Calculated properties

RPBE predicts that the Σ17(530)[001] STGB in bcc W (remark: not checked against measurements) has a work of separation of 4.41 J/m².